Calculated properties

Within r2SCAN, interstitial Pt in ferroelectric orthorhombic ZrO$_{2}$ (remark: the spin is unsure; a lower state may be missing; the guest may have taken a host atom's site) is found to have a number of unpaired electrons (q = -2) of 0.0. Within PBE0-D3(BJ)/SMD//B3LYP-D4, F⁻ attack on a Si(OSiH$_{3}$)$_{2}$(OH)-OH cluster representing SiO$_{2}$ with Si–O bond rupture in aqueous medium (3 further explicit waters, etchant at 1 mol/L, associative path) (remark: this method missed its lab check) is found to have a ΔG(separated reactants → reactant complex) at 25 °C of 13.7 kJ/mol, a first transition-state free energy referenced to the reactants at infinite separation (silicon–fluorine bond formation, 25 °C) of 44.2 kJ/mol, a relative Gibbs energy of the intermediate adduct (25 °C, separated reactants taken as zero) of 31.2 kJ/mol, a free energy at 25 °C of the transition state TS2 for Si–O cleavage with 2-fold H transfer relative to the reactants at infinite separation of 88.0 kJ/mol and a relative free energy of the product complex (PC) at 25 °C, with the sum of the isolated reactants set to zero of 22.8 kJ/mol. Within rev-vdW-DF2, H absorbed interstitially just under the (110) surface of Rh (1.6 H atoms/nm², most stable site 2.15 to 4.3 Å deep) is found to have a maximum host-atom displacement of 0.05 Å and a host strain energy E$_{strain}$ of 0.09 eV. Within PBEsol ΔSCF on r2SCAN+rVV10 geometries, a Cl atom (in Cl3Hf; bonded to Hf; one of 3 alike) of the adsorbed product of the step O-H* + HfCl4 → O-HfCl3* + HCl on Si$_{3}$N$_{4}$(0001) (β phase, OH: 6.0 nm⁻², NH: 6.0 nm⁻²) (coverage 0.67 per nm²) (remark: not checked against measurements; the surface is metastable, as it has a lower form; the product may have lower forms) is found to have a Cl 2p3/2 BE shift (reference: Cl attached to Hf in HfCl$_{4}$ vapor) of -0.70 eV. The reaction SiH3CH3(g) → SiH2CH3* + H* (dissociative adsorption) at the two atoms of one dimer (bare Si and bare Si) on clean Si(001)-(2×1) with one Ga atom in the nearest equivalent top-layer site not bonded to the reaction site (2.36 nm² cell) was studied in transition-state theory on r2SCAN+rVV10 (remark: this method missed its lab check on barriers), where its log10 of the rate constant in s⁻¹ from the adsorbed state at 800 °C equals 10.9 and its log10 of the rate constant in s⁻¹ from the adsorbed state at 1000 °C equals 11.0. An O atom (of a hydroxyl; neighbours Ga at 1.87 Å (which has 4 O), In at 2.27 Å (5 O); H at 0.993 Å; 0.99 Å from the defect) at an O vacancy holding two H (charge +2; as one H on metal and a hydroxyl; the missing O was bonded to 3 In and 1 Ga; nearest metals In at 2.1 Å, In at 2.2 Å, Ga at 2.3 Å, In at 2.4 Å and Ga at 3.4 Å) in amorphous InGaZnO$_{4}$ was studied in r2SCAN (remark: not checked against measurements; a learned potential made the glass; without the cell's charged background, about 0.2 eV higher per unit of positive charge; with the core hole its sign may differ), where its initial-state ΔBE(O 1s) vs. the O mean in the defect-free film equals 0.81 eV and its defect-induced initial-state shift in the O 1s binding energy of the same atom equals 1.14 eV. the gas-phase reaction SiEt(NMe2)3 → SiH(NMe2)3 + C2H4 was studied in CCSD(T)//PBE0-D3(BJ) (remark: not checked against measurements), where its enthalpy of reaction at 298 K equals 123.3 kJ/mol. Within PBE0-D3(BJ)//ωB97X-D3(BJ), gaseous SiEt(NMe2)3 (name: tris(dimethylamino)(ethyl)silane) (remark: not checked against measurements) is found to have a vertical ionization potential of 7.23 eV and a first adiabatic ionization energy of 6.92 eV. diffusion of the Al vacancy along the coincidence interface of RhAl(110) with O-terminated α-quartz SiO2(0001) (matched at 10:6 surface cells, rotated by 0°, SiO2 strained by 0.9% and -1.1%) was studied in RPBE (remark: the same calculation in r2SCAN missed its lab check; an idealized interface; metastable, as the host can rebuild around the defect), where its segregation energy relative to the same defect in bulk RhAl (negative = favourable) equals 1.07 eV. Within r2SCAN, wurtzite AlN with Ca on 8.33% of the cation sites and Ti on 8.33% of the cation sites ((0001) film at 0% biaxial strain, one quasi-random Al40Ca4Ti4N48 cell) (remark: not checked against measurements) is found to have a lattice constant a of 3.184 Å and a unit-cell edge c of 5.028 Å. Within HSE06, a pair made of F on the O site and a vacancy on the Si sublattice in low quartz (SiO$_{2}$) (charge 0, spin 1/2, about C1 symmetry, nucleus: Si with 4 O at 1.61 to 1.62 Å, 3.29 Å from the atom with the most spin) (remark: the isotropic part lacks core polarization) is found to have a smallest-magnitude principal value of the ²⁹Si hyperfine tensor of -0.22 MHz, a ²⁹Si principal hyperfine coupling constant (intermediate in magnitude) of 1.49 MHz and a ²⁹Si A-tensor eigenvalue of greatest magnitude of 1.63 MHz. Re on the C site in 4H-SiC (on the 2a site with 4 Si neighbours at a mean 1.89 Å) was studied in r2SCAN, where its minimum Re–Si interatomic distance in charge state 0 equals 2.18 Å, its Re dopant offset from the lattice site at q = 0 equals 0.98 Å, its minimum Re–Si interatomic distance in charge state -1 equals 2.17 Å and its Re dopant offset from the lattice site at q = -1 equals 1.04 Å. Within ωB97M-V//ωB97X-D3(BJ), [Au(PF$_{3}$)]⁺ → [PF$_{3}$]⁺ + Au (gas phase) (remark: not checked against measurements) is found to have a dissociation energy at 0 K of 4.90 eV. SiF$_{4}$ on bare TiO$_{2}$ anatase (101) (coverage 0.86 per nm², reacted: split into SiF3 (on O and Ti) and F (on Ti), 1 Si-F bond opened) was studied in rev-vdW-DF2//r2SCAN+rVV10 (remark: not checked against measurements; other products may be lower), where its reactive adsorption energy from the gas (negative if exothermic) equals -0.99 eV. An H atom (neighbours Ga at 1.67 Å (which has 4 O), In at 1.79 Å (5 O); nearest O at 2.35 and 2.44 Å) at interstitial H (charge -1; as H on metal; nearest metals Ga at 1.7 Å, In at 1.8 Å, Zn at 2.7 Å, In at 3.2 Å and In at 3.3 Å) in amorphous 3:1:1 indium-gallium-zinc oxide was studied in r2SCAN (remark: such values missed their lab check, which had only other elements; a learned potential made the glass; usually not the lowest form at this charge), where its ²H quadrupolar coupling constant (C_Q) equals 0.103 MHz and its asymmetry parameter η of the electric field gradient tensor equals 0.04. An O atom (bonded to 2 In and 1 Ga; 2.76 Å from the defect) at interstitial H (charge -1; as a hydroxyl; nearest metals Ga at 2.5 Å, In at 2.8 Å, Zn at 2.8 Å, Zn at 3.2 Å and Ga at 3.3 Å) in amorphous 3:1:2 indium-gallium-zinc oxide was studied in HSE06 on r2SCAN geometries (remark: such values missed their lab check; a learned potential made the glass; it may ionize in a larger cell; metals trap two of the electrons, and in HSE06 such forms are almost never as stable as charge +1), where its electric quadrupole coupling constant C_Q of the O-17 nucleus equals -5.50 MHz. Within RPBE//rev-vdW-DF2, CH$_{2}$* dissociation to CH* + H* on the Al$_{3}$Sc(111) surface exposing both Al and Sc (remark: not checked against measurements) is found to have a ΔE$_{r}$ (each adsorbed species calculated separately) of 0.58 eV. Within scalar-relativistic ωB97M-V, an isolated system of two neutral potassium atoms (lowest electronic state found, head-on collision, by centre-of-mass energy) (remark: not checked against measurements) is found to have a turning-point distance for a collision energy of 1 eV of 2.399 Å, a turning-point distance for a collision energy of 3 eV of 2.073 Å, a turning-point distance for a collision energy of 10 eV of 1.708 Å, a turning-point distance for a collision energy of 30 eV of 1.368 Å, a turning-point distance for a collision energy of 100 eV of 0.992 Å and a turning-point distance for a collision energy of 300 eV of 0.729 Å. Within TASK, an O vacancy with 2 Al in place of 2 Hf beside it near the interface of monoclinic HfO2(001) on amorphous SiO2 (0.7 Å into the monoclinic HfO2 from interface 1) (remark: one site in one model; the same calculation in HSE06 missed its lab check) is found to have a +2/0 transition energy with respect to the valence-band top of monoclinic HfO$_{2}$ of 0.49 eV and a 0/-2 transition energy with respect to the valence-band top of monoclinic HfO$_{2}$ of 5.23 eV. the elementary step SiBr$_{2}$I$_{2}$* + * → SiBrI$_{2}$* + Br* on NbSi$_{2}$(10$\bar{1}$2) with Si termination was studied in harmonic transition-state theory on rev-vdW-DF2 (remark: this method missed its lab check on barriers; further bonds break past the saddle), where its log10(k$_{f}$/s⁻¹) at 200 °C equals 12.1, its log10(k$_{f}$/s⁻¹) at 300 °C equals 12.2, its log10(k$_{f}$/s⁻¹) at 400 °C equals 12.3, its 300 °C reverse rate constant per site at unit coverages, log10(k/s⁻¹) equals -1.7 and its log10 of the reactive uptake coefficient per gas-surface collision at T = 300 °C equals 0.0. The reaction H2O(g) → OH* + H* (dissociative adsorption) at the two atoms of the upper terrace's last dimer (bare Si and bare Si) on otherwise hydrogen-covered silicon (001)-(2×1) surface with SB steps in the rebonded configuration (4.73 nm² cell) was studied in HSE06-D3(BJ)//r2SCAN+rVV10 with a ωB97M-V cluster correction (remark: not checked against measurements), where its adsorption energy prior to reaction, negative for binding equals -0.73 eV and its energy of the product relative to the separated reactants equals -2.79 eV. Within LC-ωPBE-D3(BJ)/SMD//B3LYP-D4, the aqueous cleavage of the Si-N bond of Si(NHSiH3)(NH2)2-NH2 (a cluster model of silicon nitride) by HF with H3O⁺ (3 further explicit waters, etchant at 1 mol/L, its parts already together, associative path) (remark: this method missed its lab check; ωB97M-V's Si-N barriers are far below those from measured etch rates) is found to have a Gibbs free energy barrier at 25 °C (largest rise from the reactants or any preceding minimum) of 37.8 kJ/mol and a log10(k$_{Eyring}$/s⁻¹) per bond at 25 °C with 1 mol/L pre-associated etchant of 6.2. An O atom (bonded to C and Si, and to Ru of the surface; one of 3 alike) of intact adsorbed Si(OEt)4 on Ru(0001) (clean surface) (coverage 0.99 per nm²) was studied in RPBE ΔSCF on r2SCAN+rVV10 geometries (remark: not checked against measurements; the hole is probably overscreened in this small cell), where its core-level O 1s binding-energy shift (relative to O bonded to C and Si in gaseous Si(OEt)4, after adding the adsorbate-free surface's work function) equals 0.49 eV. gaseous GeH3Me (name: methylgermane) was studied in binary-encounter-Bethe (BEB) theory on Hartree-Fock orbitals with an ωB97M-V threshold (remark: not checked against measurements), where its Maxwellian electron-impact ionization rate coefficient at T$_{e}$ = 2 eV equals 1.4e-16 m³/s, its Maxwellian electron-impact ionization rate coefficient at T$_{e}$ = 3 eV equals 1.4e-15 m³/s, its Maxwellian electron-impact ionization rate coefficient at T$_{e}$ = 5 eV equals 1e-14 m³/s and its Maxwellian electron-impact ionization rate coefficient at T$_{e}$ = 10 eV equals 5.4e-14 m³/s. Within r2SCAN+rVV10, the reaction Hf(NMe2)4 → Hf(NMe2)3* + NMe2* (Hf(NMe2)4 = tetrakis(dimethylamido)hafnium) at a full inhibitor layer of ethanol (bound by EtOH + OH* → C2H5O* + H2O; 5.6 per nm²), less one molecule per cell, on Cu$_{2}$O(100) with 5.6 bridging OH/nm² (model of native copper oxide) (1.43 nm² cell) (remark: not checked against measurements; an unconfirmed saddle) is found to have a ΔE$_{TS}$ (vs. separated reactants) of 1.23 eV and an E$_{a}$ from the adsorbed state of 1.91 eV. Within PBEsol + defect scattering theory, interstitial Co in NiSi$_{2}$ in Fm$\bar{3}$m (remark: not checked against measurements; the real crystal may never be dilute in its defects) is found to have a dilute-limit defect resistivity per at.% of 15.5 μΩ cm per at.%. Within scalar-relativistic r2SCAN, a neutral Rh atom interacting with a neutral Bi atom in vacuum (lowest electronic state found) is found to have an energy gap between the two lowest electronic configurations found at 0.5 Å of 0.52 eV, an energy gap between the two lowest electronic configurations found at 0.7 Å of 0.89 eV, an energy gap between the two lowest electronic configurations found at 0.8 Å of 0.95 eV, an energy gap between the two lowest electronic configurations found at 0.9 Å of 0.57 eV, an energy gap between the two lowest electronic configurations found at 1 Å of 0.78 eV and an energy gap between the two lowest electronic configurations found at 1.1 Å of 0.56 eV. Os substituting for Ta at the (112) coherent twin boundary in Ta in Im$\bar{3}$m (after sliding sideways from the ideal structure) was studied in RPBE on r2SCAN geometries (remark: not checked against measurements), where its segregation energy at the site closest to the fault plane (negative = bound) equals 0.284 eV and its minimum segregation energy among sites near the fault, negative if attractive equals 0.105 eV. the gas-phase dissociation La(vinyl)Cl2⁻ → La(vinyl)Cl + Cl⁻ was studied in ωB97M-V//ωB97X-D3(BJ) (remark: not checked against measurements), where its dissociation energy at 0 K equals 2.82 eV. the gas-phase fragmentation of the HfBr anion to Br⁻ and neutral Hf was studied in ωB97M-V//ωB97X-D3(BJ) (remark: not checked against measurements; an atom's spin-orbit lowering may be too small), where its dissociation energy at 0 K equals 1.58 eV. the gas-phase reaction TiCp2(OiPr)2 → TiCp2(OH)(OiPr) + propene was studied in PBE0-D3(BJ) (remark: not checked against measurements), where its enthalpy of reaction at 298 K equals 76.3 kJ/mol and its entropy of reaction, ΔS$_{rxn}$ (T = 298 K, P = 1 bar) equals 194 J/(mol K). Within r2SCAN with HSE06 band edges, F on the Ge site in GeSi$_{3}$ in P$\bar{4}$m2 (an ordered alloy) (remark: this method missed its lab check on levels) is found to have a zero-phonon line for electron capture in charge state +1 of 0.62 eV.